Simulation summary

| compound | space group | case | method | remark | result |
|---|---|---|---|---|---|
| Ti<sub>3</sub>CrC<sub>4</sub> | R-3m | substitutional Ta on the Ti site (site 2 of 2), 1 in 12 | MVS | doubtful: the cells may differ in a second way, such as a distortion that only some of them made, so their differences needn't come from the stated change | mean density of states in a window of roughly ±0.4 eV centred on E<sub>F</sub> 0.308 states/eV per atom; DOS spin polarization near E<sub>F</sub> 29.33 %; total spin magnetic moment of the cell 5.763 Bohr magnetons; largest on-site spin moment 1.845 Bohr magnetons |
| Ca<sub>2</sub>Ag<sub>5</sub>Zn<sub>5</sub> | Pmmm | substitutional Y on the Ca site (next to 10 Ag and 8 Zn), 1 in 4 | HSE06 | - | mean density of states in a window of roughly ±0.4 eV centred on E<sub>F</sub> 0.389 states/eV per atom |
| Sc<sub>4</sub>CNSe<sub>2</sub> | P2/m | neutral N antisite on the C site, 32-atom cell | HSE06 | - | mean density of states in a window of roughly ±0.4 eV centred on E<sub>F</sub> 0.265 states/eV per atom |
| Hf5Ir3 | P63/mcm | Ti substituting for Hf (8-fold site), 1 in 20 | PBEsol | - | mean density of states in a window of roughly ±0.4 eV centred on E<sub>F</sub> 0.859 states/eV per atom |
| Zr<sub>5</sub>GaSn<sub>3</sub> | P6<sub>3</sub>/mcm | substitutional Ti on the Zr site (8-fold site), 1 in 20 | HSEsol | - | mean density of states in a window of roughly ±0.4 eV centred on E<sub>F</sub> 0.493 states/eV per atom |
| Mg<sub>5</sub>Au<sub>3</sub> | I4/mcm | - | PBEsol+D3(BJ) | - | mean density of states in a window of roughly ±0.4 eV centred on E<sub>F</sub> 0.263 states/eV per atom |
| Nb<sub>3</sub>MoWAl | Cm | - | LDA | - | mean density of states in a window of roughly ±0.4 eV centred on E<sub>F</sub> 0.870 states/eV per atom |
| SrFeSn<sub>3</sub> | Fmm2 | - | r2SCAN | - | mean density of states in a window of roughly ±0.4 eV centred on E<sub>F</sub> 0.541 states/eV per atom; DOS spin polarization near E<sub>F</sub> -38.14 %; largest on-site spin moment 2.061 Bohr magnetons |